Simulation summary

According to DFT-HSE06, N replacing O near the interface of an amorphous SiO$_{2}$ layer on amorphous InGaZnO$_{4}$ (distance from interface 1 into the amorphous InGaZnO$_{4}$: 1.3 Å) (remark: one site in one model; a metastable level; the glass itself may hold the carrier; includes a wider rearrangement of the stack; a lower state of another sort isn't counted; an unsure charge correction; this method missed its lab check) has a (+5/+4) charge transition level above the VBM of amorphous InGaZnO$_{4}$ of 2.00 eV.